Simulation summary

Crystal & Case & Theory & Remark & Nb-projected weight of the conduction-band edge [%] & Minority-minus-majority spin splitting of the conduction band minimum (CBM) [eV] \\
\hline
Nb-doped β-Ga$_2$O$_3$ (C2/m, 8.33% of Ga sites substituted, 3.2×10²¹ cm⁻³) & periodic neutral impurity centers of C$_{1h}$ symmetry, 6 O in the first coordination shell, pristine r2SCAN lattice vectors, non-SOC calculation & r²SCAN & not checked against measurements; dopant states pin the Fermi level, so the carrier count is an estimate & 20 & 0.164 \\
tetragonal SnO$_2$ (P42/mnm) with 6.25% of the Sn atoms replaced by Nb (1.7×10²¹ cm⁻³) & neutral dopants in a periodic supercell, undoped r2SCAN lattice parameters, without SOC & HSE06 on r2SCAN geometries & not checked against measurements & 6.5 & -0.023 \\